DFT results

r2SCAN gives Al8CaSr3 (space group P3m1, No. 156) an electrons per atom (filled shells, Al 3p) of 2.5 and a band centre from the Fermi level (filled shells, Al 3p) of -2.59 eV.
r2SCAN predicts that Sr2RhIr3Sn4 (space group P-4m2) has an electrons per atom (filled shells, Rh 4d) of 8.6, a band centre from the Fermi level (filled shells, Rh 4d) of -2.38 eV, an electrons per atom (filled shells, Ir 5d) of 8.3, a band centre from the Fermi level (filled shells, Ir 5d) of -2.52 eV, an electrons per atom (filled shells, Sn 5s) of 1.4 and a band centre from the Fermi level (filled shells, Sn 5s) of -7.96 eV.
r2SCAN predicts that Rh4Zr3As4 (space group Pm, No. 6) has an electrons per atom (filled shells, Zr 4d) of 3.0, a band centre from the Fermi level (filled shells, Zr 4d) of -2.74 eV, an electrons per atom (filled shells, Rh 4d) of 8.3, a band centre from the Fermi level (filled shells, Rh 4d) of -2.97 eV, an electrons per atom (filled shells, As 4s) of 1.5 and a band centre from the Fermi level (filled shells, As 4s) of -12.10 eV.
r2SCAN predicts that UAg2LiS4 (space group P2/m, No. 10) has an electrons per atom (filled shells, Ag 4d) of 9.8, a band centre from the valence band top (filled shells, Ag 4d) of -3.59 eV, an electrons per atom (filled shells, U 6d) of 2.6, an electrons per atom (filled shells, U 5f) of 2.9, a band centre from the valence band top (filled shells, U 5f) of -1.44 eV and an electrons per atom (filled shells, S 3p) of 4.6.
r2SCAN predicts that CsRb(N3)2 (space group I422) has an electrons per atom (filled shells, Cs 5p) of 6.0, a band centre from the valence band top (filled shells, Cs 5p) of -6.93 eV, an electrons per atom (filled shells, Rb 4p) of 6.0, a band centre from the valence band top (filled shells, Rb 4p) of -9.89 eV, an electrons per atom (filled shells, N 2p) of 3.3 and a band centre from the valence band top (filled shells, N 2p) of -3.86 eV.
r²SCAN+rVV10 predicts that C8H16B2CaN4 (space group Ccce, No. 68) has an electrons per atom (filled shells, B 2p) of 2.8, a band centre from the valence band top (filled shells, B 2p) of -0.49 eV, an electrons per atom (filled shells, C 2p) of 2.8, a band centre from the valence band top (filled shells, C 2p) of -4.91 eV, an electrons per atom (filled shells, N 2p) of 3.6 and a band centre from the valence band top (filled shells, N 2p) of -3.85 eV.
r²SCAN+rVV10 predicts that C3H16As2N2O8 (space group C2/c, No. 15) has an electrons per atom (filled shells, As 4p) of 1.2, a band centre from the valence band top (filled shells, As 4p) of -4.31 eV, an electrons per atom (filled shells, O 2p) of 5.0, a band centre from the valence band top (filled shells, O 2p) of -2.06 eV, an electrons per atom (filled shells, N 2p) of 4.0 and a band centre from the valence band top (filled shells, N 2p) of -6.11 eV.
r2SCAN gives Y2Ir4ZnSn3 (space group P-4m2) an electrons per atom (filled shells, Sn 5s) of 1.3, a band centre from the Fermi level (filled shells, Sn 5s) of -8.44 eV, an electrons per atom (filled shells, Sn 5p) of 2.9 and a band centre from the Fermi level (filled shells, Sn 5p) of -3.80 eV.
r²SCAN+U gives ScFe2Ba3O8 (space group P2/c, No. 13) an electrons per atom (filled shells, O 2p) of 5.2 and a band centre from the Fermi level (filled shells, O 2p) of -2.33 eV.
r2SCAN predicts that PtRhLa2Si4 (space group Amm2, No. 38) has an electrons per atom (filled shells, La 5d) of 2.3, a band centre from the Fermi level (filled shells, La 5d) of -2.79 eV, an electrons per atom (filled shells, La 4f) of 0.2, a band centre from the Fermi level (filled shells, La 4f) of -2.19 eV, an electrons per atom (filled shells, Rh 4d) of 8.4 and a band centre from the Fermi level (filled shells, Rh 4d) of -3.20 eV.
r²SCAN+rVV10 gives HfOSCl6 (space group P21/c) an electrons per atom (filled shells, Hf 5d) of 2.0, a band centre from the valence band top (filled shells, Hf 5d) of -2.22 eV, an electrons per atom (filled shells, O 2p) of 4.7, a band centre from the valence band top (filled shells, O 2p) of -4.29 eV, an electrons per atom (filled shells, S 3p) of 2.4 and a band centre from the valence band top (filled shells, S 3p) of -5.51 eV.
r2SCAN predicts that AlCuPd3 (space group Cmcm, No. 63) has an electrons per atom (filled shells, Pd 4d) of 9.4, a band centre from the Fermi level (filled shells, Pd 4d) of -3.18 eV, an electrons per atom (filled shells, Cu 3d) of 9.7, a band centre from the Fermi level (filled shells, Cu 3d) of -2.56 eV, an electrons per atom (filled shells, Al 3p) of 2.1 and a band centre from the Fermi level (filled shells, Al 3p) of -4.19 eV.
r2SCAN predicts that Sn4CuK3 (space group Pmmn, No. 59) has an electrons per atom (filled shells, Sn 5p) of 2.9 and a band centre from the valence band top (filled shells, Sn 5p) of -1.66 eV.
r2SCAN gives Ga2ZnV6 (space group P-1, No. 2) an electrons per atom (filled shells, V 3d) of 4.0, a band centre from the Fermi level (filled shells, V 3d) of -1.52 eV, an electrons per atom (filled shells, Zn 3d) of 9.9, a band centre from the Fermi level (filled shells, Zn 3d) of -7.20 eV, an electrons per atom (filled shells, Ga 4s) of 1.1 and a band centre from the Fermi level (filled shells, Ga 4s) of -7.26 eV.
r2SCAN predicts that Pt2AsTe (space group P-6m2, No. 187) has an electrons per atom (filled shells, Pt 5d) of 8.9, a band centre from the Fermi level (filled shells, Pt 5d) of -3.65 eV, an electrons per atom (filled shells, As 4s) of 1.8, a band centre from the Fermi level (filled shells, As 4s) of -11.21 eV, an electrons per atom (filled shells, As 4p) of 3.3 and a band centre from the Fermi level (filled shells, As 4p) of -4.24 eV.
r2SCAN predicts that Cu6OF11 (space group P1) has an electrons per atom (filled shells, Cu 3d) of 9.1, a band centre from the valence band top (filled shells, Cu 3d) of -2.33 eV, an electrons per atom (filled shells, O 2p) of 4.9, a band centre from the valence band top (filled shells, O 2p) of -2.96 eV, an electrons per atom (filled shells, F 2p) of 5.7 and a band centre from the valence band top (filled shells, F 2p) of -4.51 eV.
r²SCAN+rVV10 gives Tl2CeNp2Se6 (space group C2/m) an electrons per atom (filled shells, Tl 6s) of 1.9, a band centre from the valence band top (filled shells, Tl 6s) of -4.69 eV, an electrons per atom (filled shells, Tl 6p) of 0.9, an electrons per atom (filled shells, Ce 5d) of 1.9, an electrons per atom (filled shells, Ce 4f) of 1.1 and a band centre from the valence band top (filled shells, Ce 4f) of -0.67 eV.
r2SCAN predicts that Co2Gd3Ge4 (space group C2/m, No. 12) has an electrons per atom (filled shells, Ge 4s) of 1.4, a band centre from the Fermi level (filled shells, Ge 4s) of -8.87 eV, an electrons per atom (filled shells, Ge 4p) of 2.9 and a band centre from the Fermi level (filled shells, Ge 4p) of -2.92 eV.
r²SCAN+rVV10 predicts that Na4RbI5 (space group C2/m, No. 12) has an electrons per atom (filled shells, Rb 4p) of 6.0, a band centre from the valence band top (filled shells, Rb 4p) of -9.48 eV, an electrons per atom (filled shells, I 5p) of 5.7 and a band centre from the valence band top (filled shells, I 5p) of -0.86 eV.
r2SCAN gives Zr3CoGa5 (space group P-62m) an electrons per atom (filled shells, Ga 4p) of 2.3 and a band centre from the Fermi level (filled shells, Ga 4p) of -3.72 eV.
r²SCAN+rVV10 predicts that InNi2Ba2 (space group R-3m, No. 166) has an electrons per atom (filled shells, Ba 5p) of 6.0, a band centre from the Fermi level (filled shells, Ba 5p) of -14.26 eV, an electrons per atom (filled shells, Ni 3d) of 9.0, a band centre from the Fermi level (filled shells, Ni 3d) of -1.58 eV, an electrons per atom (filled shells, In 5s) of 1.5 and a band centre from the Fermi level (filled shells, In 5s) of -6.15 eV.
r2SCAN predicts that MnTi8Ge2 (space group Immm, No. 71) has an electrons per atom (filled shells, Ti 3d) of 3.0, a band centre from the Fermi level (filled shells, Ti 3d) of -1.59 eV, an electrons per atom (filled shells, Mn 3d) of 6.0, a band centre from the Fermi level (filled shells, Mn 3d) of -1.99 eV, an electrons per atom (filled shells, Ge 4s) of 1.4 and a band centre from the Fermi level (filled shells, Ge 4s) of -9.47 eV.
r²SCAN+rVV10 gives NiRhBi6 (space group C2/m) an electrons per atom (filled shells, Bi 6p) of 3.2 and a band centre from the Fermi level (filled shells, Bi 6p) of -2.98 eV.
r2SCAN predicts that In2PdIr (space group P4/mmm, No. 123) has an electrons per atom (filled shells, Ir 5d) of 8.2, a band centre from the Fermi level (filled shells, Ir 5d) of -2.68 eV, an electrons per atom (filled shells, Pd 4d) of 9.4, a band centre from the Fermi level (filled shells, Pd 4d) of -3.49 eV, an electrons per atom (filled shells, In 5s) of 1.0 and a band centre from the Fermi level (filled shells, In 5s) of -7.19 eV.